Simulation summary

## tetragonal HgMgCa2S4 (space group I-42m)
derived from G₀W₀@HSE06 results
widening of HSE06's gap by G0W0: 0.85 eV

## HgZn3Te4 (space group Pmn21)
derived from G₀W₀@HSE06 results
widening of HSE06's gap by G0W0: 0.37 eV

## Cd4ZnS5 (space group R3m)
derived from G₀W₀@HSE06 results
widening of HSE06's gap by G0W0: 0.49 eV

## tetragonal SnGa2CaN4 (space group I-42m)
derived from G₀W₀@HSE06 results
widening of HSE06's gap by G0W0: 0.40 eV

## tetragonal AlCuTe2 (space group I-42d)
derived from G₀W₀@HSE06 results
widening of HSE06's gap by G0W0: 0.19 eV

## cubic Hg3S2F2 (space group I213)
derived from G₀W₀@HSE06 results
widening of HSE06's gap by G0W0: 0.66 eV

## Mg2SeS (space group R3m)
derived from G₀W₀@HSE06 results
widening of HSE06's gap by G0W0: 1.20 eV

## rhombohedral ordered ZnSe0.5S0.5 (space group R3m)
derived from G₀W₀@HSE06 results
widening of HSE06's gap by G0W0: 0.67 eV

## CsCu2Br3 (space group Cmcm)
derived from G₀W₀@HSE06 results
widening of HSE06's gap by G0W0: 0.46 eV

## tetragonal Cd4TeSeS2 (space group I-42m)
derived from G₀W₀@HSE06 results
widening of HSE06's gap by G0W0: 0.45 eV

## orthorhombic SnIn4O7 (space group Pmn21)
derived from G₀W₀@HSE06 results
widening of HSE06's gap by G0W0: 0.92 eV

## orthorhombic Al2Ca5Sb6 (space group Pbam)
derived from G₀W₀@HSE06 results
widening of HSE06's gap by G0W0: 0.28 eV

## tetragonal Al2CS (space group I-42d)
derived from G₀W₀@HSE06 results
widening of HSE06's gap by G0W0: 0.66 eV

## Sn5S6 (space group P-1), start: HSE06
derived from G₀W₀@HSE06 results
widening of HSE06's gap by G0W0: 0.37 eV

## trigonal ordered CdSe0.8S0.2 (space group P3m1)
derived from G₀W₀@HSE06 results
widening of HSE06's gap by G0W0: 0.49 eV

## Zn2GeSiN4 (space group P21)
derived from G₀W₀@HSE06 results
widening of HSE06's gap by G0W0: 0.61 eV